DFT results

| formula | system | functional | remark | electron barrier with polarization pointing away from the electrode minus that with it pointing toward the electrode [eV] |
|---|---|---|---|---|
| MFM capacitor at V = 0 (film: Pca21 ZrO$_{2}$ (001), both electrodes: TaN (111) with Ta termination) | 8 cation layers, rock-salt TaN strained to match the film, abrupt interfaces, single domain, polarization referenced to cubic fluorite | RPBE on r2SCAN+rVV10 geometries | the same calculation in r2SCAN+rVV10 missed its lab check; an electrode reconstructed; includes any change in the interface's bonding | -0.72 |
| FE HfO$_{2}$(111) (Pca2_1) between (111)-oriented palladium plates with no voltage across them | 6 cation layers thick, fcc Pd strained to match the film, abrupt interfaces, single domain, polarization referenced to cubic fluorite | RPBE on r2SCAN+rVV10 geometries | the same calculation in r2SCAN+rVV10 missed its lab check; includes any change in the interface's bonding | 0.16 |
| Mo/o-Hf$_{0.5}$Zr$_{0.5}$O$_{2}$/Mo stack in short circuit ((001)-oriented Pca2_1 film, (110)-oriented metal) | 8 cation planes thick, ordered alloy, bcc Mo strained to fit the film, abrupt single-domain model, polarization counted from cubic fluorite, with 1 O added for each outermost cation at its top interface, at the top electrode | TASK on r2SCAN+rVV10 geometries | the same calculation in r2SCAN+rVV10 missed its lab check; includes any change in the interface's bonding | 0.42 |
| a shorted capacitor of tetragonal (P4mm) PbTiO3 (001) between O-ended IrO2(110) electrodes | 11 cation planes thick, ending in TiO2, rutile IrO2 strained to fit the film, abrupt single-domain model | PBEsol on r2SCAN+rVV10 geometries | the same calculation in r2SCAN+rVV10 missed its lab check; an electrode reconstructed; a band edge is near the Fermi level in r2SCAN+rVV10, so carriers may spill into the film; includes any change in the interface's bonding | 0.44 |